freestanding (110)-oriented tetragonal Hf0.5Zr0.5O2 (P42/nmc) thin film with a thickness of 6 cation layers, Miller indices referred to a 3.6 × 3.6 × 5.2 Å cell, alternating Hf and Zr planes, 1 HF adsorbed per 26 Å² cell on each surface / one-shot HSE06 on r2SCAN+rVV10 orbitals and geometries (remark: this method missed its lab check; it may have no barrier to the lower form; sensitive to the arrangement of H; only metastable; the k-mesh can miss a band edge) / ionisation energy (from the bulk band edge, mean of both faces): 8.84 eV
bare wurtzite ZnO(10-10), reaction HfCl3* → HfCl2* + Cl* (further dissociation; following HfCl4 → HfCl3* + Cl*; the grafted Hf is bonded to three O of the surface), 1.34 nm² cell / HSE06-D3(BJ)//r2SCAN+rVV10 (remark: not checked against measurements) / activation barrier: 0.05 eV / reverse barrier: 0.51 eV
HF2⁻-mediated Ge–Si bond scission in the SiGe model cluster Ge(SiH3)(OH)2-SiH3 in water, direct mechanism with no adduct intermediate, 4 additional explicit waters, etchant concentration 1 mol/L / PBE0-D3(BJ)/SMD//B3LYP-D4 (remark: this method missed its lab check; the change with temperature is unreliable; ωB97M-V's barriers for Ge and SiGe are far above those from measured etch rates) / log10 of the Eyring rate per bond in s⁻¹ (80 °C, 1 mol/L of etchant): -7.9
B + Ta system (two neutral atoms in free space), most stable electronic state found / scalar-relativistic r2SCAN / energy of the next electron configuration found above the lowest (1.8 Å apart): 0.03 eV